{"compound": "lanthanum orthoferrite (LaFeO₃)", "method": "r²SCAN+U with spin-orbit coupling", "θ_cant [degrees]": 0.42, "net canted moment per magnetic ion [μB]": 0.034}
{"compound": "Sr2YOsO6", "space_group": "P21/c", "method": "r²SCAN with spin-orbit coupling", "θ_cant [degrees]": 1.39, "net canted moment per magnetic ion [μB]": 0.064}